| crystal | space group | case | functional | remark | result |
|---|---|---|---|---|---|
| bare C54-TiSi2(001) | - | O atom (bonded to H and O, and to Ti of the surface) of intact adsorbed H2O2, coverage 0.64 per nm² | RPBE ΔSCF on r²SCAN+rVV10 geometries | not checked against measurements; the thin slab distorts; the surface is metastable, as it has a lower form; at best metastable, as a reacted form is lower | ΔEB(O 1s) relative to H2O2(g) (O bound to H and O) after adding Φ of the adsorbate-free surface -4.15 eV |
| Al2O3-on-Al0.25Ga0.75N heterostructure with (0001) substrate orientation | - | O atom (bonded to 3 Al at 1.83 to 1.90 Å; 2.5 Å from the defect's centre; 1.3 Å into the amorphous Al2O3 from the interface at the N face (000-1) of Al0.25Ga0.75N) at an O vacancy (charge 0; 3.2 Å into the amorphous Al2O3 from the interface at the N face (000-1) of Al0.25Ga0.75N) in a stack | HSE06 ΔSCF | atoms' shifts narrowly missed their lab check; one small model of the interface; the glass has partly ordered | oxygen 1s binding energy minus its average over the interior of the amorphous Al2O3 lacking the defect 0.25 eV |
| alpha-Al2O3 | #167 | complex formed by a substitutional C impurity at the Al site and a substitutional C impurity at the Al site (CAl–CAl), charge +2, atom: O with 1 C at 1.27 Å and 2 Al at 1.96 to 2.21 Å, 1.3 Å from the defect | HSE06 ΔSCF on r²SCAN geometries | such values missed their lab check | O 1s binding energy shift with respect to the pristine bulk 2.77 eV |
| amorphous indium gallium zinc oxide with an atomic ratio of In:Ga:Zn = 2:1:2 | - | O atom (of those within 4 Å) whose 1s level changes most at an O vacancy holding one H (charge +1) | r²SCAN ΔSCF | not checked against measurements; a learned potential made the glass; without the cell's charged background, about 0.2 eV higher per unit of positive charge; some sites include a lasting rearrangement of the glass | O 1s ⟨ΔEb⟩ over 12 sites (zero at the mean O binding energy of the film without defects) 0.14 eV; minimum ΔEB(O 1s) over 12 sites, referenced to the mean for O in the defect-free film -0.48 eV; O 1s chemical shift with respect to the average O 1s binding energy in the defect-free film, highest of 12 sites 0.88 eV |
| hydroxylated (-111) face of monoclinic-phase ZrO2 bearing 4.5 bridging OH groups per square nanometer | - | O atom (in C2H7NOZr; bonded to H and Zr) of the adsorbed product of the step (O)2Zr(NMe2)2* + H2O → (O)2Zr(NMe2)(OH)* + HNMe2 (earlier: Zr(NMe2)4 binds at O-H and loses NMe2 as HNMe2, then the grafted group loses NMe2 as HNMe2 to another O-H), at a coverage of 0.75/nm² | PBEsol ΔSCF on r²SCAN+rVV10 geometries | not checked against measurements; the product may have lower forms | oxygen 1s core-electron binding energy shift (ΔCEBE) from O bonded to 2 H in gaseous H2O -3.75 eV |
| Ga2O3 in the amorphous phase | - | O atom (neighbours Ga at 1.84 Å (which has 4 O), Ga at 1.96 Å (5 O), Ga at 2.04 Å (4 O); 2.48 Å from the defect) at an O vacancy (charge 0; the missing O was bonded to 3 Ga; nearest metals Ga at 1.4 Å, Ga at 1.6 Å, Ga at 2.1 Å, Ga at 3.0 Å and Ga at 3.4 Å) | r²SCAN ΔSCF | not checked against measurements; a learned potential made the glass | O 1s chemical shift in binding energy, referenced to the average of all O sites in the defect-free film -0.10 eV |
| HfZrO4 | #7 | substitutional Ag impurity at the Hf site (AgHf), polar orthorhombic phase, Hf and Zr in alternate (001) planes, charge -3, atom: O with 2 Zr at 2.09 to 2.11 Å, 1 Hf at 2.15 Å and 1 Ag at 2.32 Å, 2.3 Å from the defect | PBEsol ΔSCF on r²SCAN geometries | such values missed their lab check | O 1s core-level shift relative to the same site in the perfect crystal -0.92 eV; O 1s binding energy minus its site-averaged value in the defect-free lattice -0.70 eV |
| Si2N2O | Cmc21 | vacancy of N, charge +1, atom: O with 2 Si at 1.60 to 1.65 Å, 2.6 Å from the defect | HSE06 ΔSCF on r²SCAN geometries | such values missed their lab check | O 1s binding energy shift with respect to the pristine bulk 0.94 eV |